Ga2Mg6Ca3Sr (space group R3m) by PET-OMat-S (machine-learned potential) -> K_0 28 GPa
GaNi2Hf2Sb (space group I-42d) by SevenNet-l3i5 (machine-learned potential) -> K_0 137 GPa
Au2AsPSe8 (space group P1) by PET-OMat-S+D3(BJ) (machine-learned potential) -> K_0 18 GPa
AlB4N3P2 (space group R3m) by PET-OMAD-S (machine-learned potential) -> K_0 214 GPa
SnZnNiCo (space group F-43m) by DFT (PBEsol) -> K_0 161 GPa
AlPtV6 (space group Pm-3) by hybrid DFT (HSE06) -> K_0 219 GPa
ordered VMo0.75W0.25 (space group Fmmm) by DFT (PBEsol) -> K_0 245 GPa
NiFe3Mn4 (space group P4/mmm) by DFT (PBEsol) -> K_0 223 GPa
KRb2CsH4 (space group Cmmm) by hybrid DFT (HSE06) -> K_0 12 GPa
GaPd2Mg (space group P4/mmm) by DFT (PBEsol) -> K_0 136 GPa
Zn2MgS2Se (space group I-4m2) by PET-OMAD-S+D3(BJ) (machine-learned potential) -> K_0 69 GPa
In2Pt (space group Fm-3m) by PET-OMAD-S (machine-learned potential) -> K_0 99 GPa